Simulation summary

CuCd2GaTe4 (I-42m) was studied in HSE06 with independent particles, at long wavelengths, where its static-limit birefringence Δn(0) at the HSE06 independent-particle level equals 0.004 and its n(0) (HSE06, IPA) equals 2.79. When MnO2 (phase not stated) is measured, the refractive index is 2.4. Within HSE06 with independent particles, at long wavelengths, hollandite-type MnO<sub>2</sub> is found to have a static-limit birefringence Δn(0) at the HSE06 independent-particle level of 0.158 and a n(0) (HSE06, IPA) of 2.37. As measured, SrO (Fm-3m) has a refractive index of 1.87 (at 589.3 nm, 293 K). Within HSE06 with independent particles, at long wavelengths, B1 SrO is found to have a static-limit birefringence Δn(0) at the HSE06 independent-particle level of 0.000 and a n(0) (HSE06, IPA) of 1.80. Within HSE06 with independent particles, at long wavelengths, AlSiO<sub>3</sub> (No. 162) is found to have a static-limit birefringence Δn(0) at the HSE06 independent-particle level of 0.004 and a n(0) (HSE06, IPA) of 1.68. Na<sub>3</sub>Mg<sub>2</sub>SbS<sub>6</sub> (No. 12) was studied in HSE06 with independent particles, at long wavelengths, where its static-limit birefringence Δn(0) at the HSE06 independent-particle level equals 0.101 and its n(0) (HSE06, IPA) equals 2.26. Y<sub>3</sub>GaO<sub>6</sub> (No. 36) was studied in HSE06 with independent particles, at long wavelengths, where its static-limit birefringence Δn(0) at the HSE06 independent-particle level equals 0.029 and its n(0) (HSE06, IPA) equals 1.87. MnSnF<sub>6</sub> (No. 148) was studied in HSE06 with independent particles, at long wavelengths, where its static-limit birefringence Δn(0) at the HSE06 independent-particle level equals 0.001 and its n(0) (HSE06, IPA) equals 1.40. Within HSE06 with independent particles, at long wavelengths, Mg<sub>2</sub>VO<sub>4</sub> (No. 141) is found to have a static-limit birefringence Δn(0) at the HSE06 independent-particle level of 0.003 and a n(0) (HSE06, IPA) of 1.90. Within HSE06 with independent particles, at long wavelengths, KBiO<sub>2</sub> (No. 15) is found to have a static-limit birefringence Δn(0) at the HSE06 independent-particle level of 0.150 and a n(0) (HSE06, IPA) of 1.97. Within HSE06 with independent particles, at long wavelengths, Tl<sub>2</sub>PdF<sub>5</sub> (No. 123) is found to have a static-limit birefringence Δn(0) at the HSE06 independent-particle level of 0.254 and a n(0) (HSE06, IPA) of 1.87. Within HSE06 with independent particles, at long wavelengths, LiSrSb (No. 62) is found to have a static-limit birefringence Δn(0) at the HSE06 independent-particle level of 0.038 and a n(0) (HSE06, IPA) of 2.90. Li<sub>3</sub>VSe<sub>4</sub> (No. 215) was studied in HSE06 with independent particles, at long wavelengths, where its static-limit birefringence Δn(0) at the HSE06 independent-particle level equals 0.000 and its n(0) (HSE06, IPA) equals 2.13. Cu3ScSe3 (R-3) was studied in HSE06 with independent particles, at long wavelengths, where its static-limit birefringence Δn(0) at the HSE06 independent-particle level equals 0.176 and its n(0) (HSE06, IPA) equals 3.02. Within HSE06 with independent particles, at long wavelengths, Ag<sub>5</sub>ScF<sub>8</sub> (No. 5) is found to have a static-limit birefringence Δn(0) at the HSE06 independent-particle level of 0.055 and a n(0) (HSE06, IPA) of 1.67. Within HSE06 with independent particles, at long wavelengths, pyroxene-type BiGaO<sub>3</sub> is found to have a static-limit birefringence Δn(0) at the HSE06 independent-particle level of 0.078 and a n(0) (HSE06, IPA) of 2.08. NaCuO2 (C2/m) was studied in HSE06 with independent particles, at long wavelengths, where its static-limit birefringence Δn(0) at the HSE06 independent-particle level equals 0.829 and its n(0) (HSE06, IPA) equals 2.12. Within HSE06 with independent particles, at long wavelengths, LiSr<sub>3</sub>RuO<sub>6</sub> (No. 167) is found to have a static-limit birefringence Δn(0) at the HSE06 independent-particle level of 0.054 and a n(0) (HSE06, IPA) of 2.08. AlGeO<sub>3</sub> (No. 162) was studied in HSE06 with independent particles, at long wavelengths, where its static-limit birefringence Δn(0) at the HSE06 independent-particle level equals 0.035 and its n(0) (HSE06, IPA) equals 1.76. Within HSE06 with independent particles, at long wavelengths, MgHg<sub>2</sub>CdSe<sub>4</sub> (No. 121) is found to have a static-limit birefringence Δn(0) at the HSE06 independent-particle level of 0.020 and a n(0) (HSE06, IPA) of 2.55. Within HSE06 with independent particles, at long wavelengths, CuZn<sub>2</sub>GaTe<sub>4</sub> (No. 121) is found to have a static-limit birefringence Δn(0) at the HSE06 independent-particle level of 0.019 and a n(0) (HSE06, IPA) of 2.81. Within HSE06 with independent particles, at long wavelengths, CuV2O6 (P-1) is found to have a static-limit birefringence Δn(0) at the HSE06 independent-particle level of 0.243 and a n(0) (HSE06, IPA) of 2.06. CuCoBr4 (I-4) was studied in HSE06 with independent particles, at long wavelengths, where its static-limit birefringence Δn(0) at the HSE06 independent-particle level equals 0.153 and its n(0) (HSE06, IPA) equals 1.96. Rb2FeF4 (I4/mmm) was studied in HSE06 with independent particles, at long wavelengths, where its static-limit birefringence Δn(0) at the HSE06 independent-particle level equals 0.000 and its n(0) (HSE06, IPA) equals 1.46. Within HSE06 with independent particles, at long wavelengths, kesterite Cu<sub>2</sub>MgSnSe<sub>4</sub> is found to have a static-limit birefringence Δn(0) at the HSE06 independent-particle level of 0.016 and a n(0) (HSE06, IPA) of 2.65.